First-principles data

TiSnSe4 in P3m1, Sb substituting for Sn, 1 in 4 | PBE+D3(BJ) | lattice parameter along the a axis: 3.680 Å | c lattice constant: 12.06 Å | avg. dopant–NN distance (6 neighbors): 2.726 Å | change in average atomic volume: 0.205 %
InB2Sb3 in Imm2 | PBE | lattice parameter along the a axis: 3.954 Å | unit-cell parameter b: 12.08 Å | c lattice constant: 5.833 Å | ρ: 5.982 g/cc | avg. NN distance rNN: 2.392 Å | separation of the closest pair of atoms: 2.315 Å
GeSi2 in P-3m1, point defect Co_Si (next to 1 Ge and 3 Si), -1.2% equibiaxial strain in (0001) ∥ cubic {111}, replacing 1 in every 36 | PBEsol | lattice parameter along the a axis: 3.854 Å | c lattice constant: 9.572 Å | avg. dopant–NN distance (4 neighbors): 2.202 Å | change in average atomic volume: -0.133 %
Zr2TiN3 in P-3m1, point defect Mn_Ti, substituted fraction x = 1/4 | PBEsol | lattice parameter along the a axis: 3.163 Å | c lattice constant: 7.651 Å | avg. dopant–NN distance (6 neighbors): 2.214 Å | change in average atomic volume: 0.529 %
Cd2Hg4S3Te3 in P3m1, point defect Ga_Hg (site 4 of 4), with 8.33% gallium | PBEsol | lattice parameter along the a axis: 4.379 Å | c lattice constant: 21.30 Å | avg. dopant–NN distance (4 neighbors): 2.365 Å | change in average atomic volume: -0.471 %
Sr2ZrTiO6 in I4/m | LDA | lattice parameter along the a axis: 5.565 Å | c lattice constant: 8.030 Å | ρ: 5.480 g/cc | avg. NN distance rNN: 2.080 Å | mean separation ⟨d⟩ between strontium and its 8 closest neighbors: 2.671 Å
TaSnS2 in P6_3/mmc | r2SCAN | lattice parameter along the a axis: 3.329 Å | c lattice constant: 17.56 Å [experiment: a = 3.28 Å (powder, X-ray diffraction)]
GeSi3C3Sn in P3m1 | PBEsol | lattice parameter along the a axis: 3.349 Å | c lattice constant: 11.43 Å